Task: estimate the PET-OMat-S (machine-learned potential) result for BaSrZn₂Cl₈ in #82.
Answer: lowest optical phonon frequency at Γ (imaginary shown as negative) 44.71 cm^-1

Task: estimate the HISS+SOC result for Zn2HfZrN4 in P2/m.
Answer: lowest optical phonon frequency at Γ (imaginary shown as negative) 43.99 cm^-1

Q: What does DFT (PBEsol) give for Hf₂OsAl₃ in #194?
A: The lowest optical phonon frequency at Γ (imaginary shown as negative) is 81.67 cm^-1.

Q: What does PET-OMat-S+D3(BJ) (machine-learned potential) give for LuSeCl in #59?
A: The lowest optical phonon frequency at Γ (imaginary shown as negative) is 51.98 cm^-1.

Task: estimate the PET-OMat-S (machine-learned potential) result for Fe₆CoGe in #123.
Answer: lowest optical phonon frequency at Γ (imaginary shown as negative) 125.0 cm^-1

Task: estimate the SevenNet-0 (machine-learned potential) result for IrRu₇ in #225.
Answer: lowest optical phonon frequency at Γ (imaginary shown as negative) -116.4 cm^-1

Task: estimate the rVV10 result for C₄₄H₃₄N₂Se₆ in #2.
Answer: lowest optical phonon frequency at Γ (imaginary shown as negative) 23.81 cm^-1

Q: What does HSEsol give for SrCuSn in #194?
A: The lowest optical phonon frequency at Γ (imaginary shown as negative) is 56.72 cm^-1.

Task: estimate the DFT (PBEsol) result for RhCo5 in P-62m.
Answer: lowest optical phonon frequency at Γ (imaginary shown as negative) 157.8 cm^-1

Q: What does SevenNet-l3i5 (machine-learned potential) give for Cr₆SnP in #200?
A: The lowest optical phonon frequency at Γ (imaginary shown as negative) is 163.3 cm^-1.

Q: What does r2SCAN meta-GGA give for CoPdSi₄ in #123?
A: The lowest optical phonon frequency at Γ (imaginary shown as negative) is 148.5 cm^-1.

Task: estimate the PET-OMat-S (machine-learned potential) result for GeAs₂S₂Te₂ in #25.
Answer: lowest optical phonon frequency at Γ (imaginary shown as negative) -191.9 cm^-1

Q: What does PET-OMat-S (machine-learned potential) give for VCo₃B₂ in #191?
A: The lowest optical phonon frequency at Γ (imaginary shown as negative) is -49.77 cm^-1.

Task: estimate the HSE06+D3(BJ) result for C₂₀H₂₈F₂O₄ in #14.
Answer: lowest optical phonon frequency at Γ (imaginary shown as negative) 28.22 cm^-1

Task: estimate the DFT-LDA result for ordered Cd₀.₆Zn₀.₄Te in #119.
Answer: lowest optical phonon frequency at Γ (imaginary shown as negative) 21.66 cm^-1

Q: What does PET-OMat-S (machine-learned potential) give for Fe₃CuO in #221?
A: The lowest optical phonon frequency at Γ (imaginary shown as negative) is 86.63 cm^-1.